DFT results

Calculations on a Mo atom (bonded to 6 F, and to N of the surface) of intact adsorbed MoF6 on clean GaN(10$\bar{1}$0) (coverage 1.01 per nm²) with r2SCAN ΔSCF on r2SCAN+rVV10 geometries (remark: not checked against measurements; less sure for a transition metal in a compound) yield an initial-state part of BE(Mo 3d5/2) − BE(3d5/2 of Mo bonded to 6 F in MoF$_6$ gas) of -2.09 eV.